DFT results

At the r2SCAN+D3(BJ) level, V3Te4Se2 (Cm) shows a density of states within about 0.4 eV of the Fermi energy of 0.585 states/eV per atom and a VTe$_2$–VSe$_2$ mixing energy (C2/m endmembers as reference) of 7.901 meV atom⁻¹.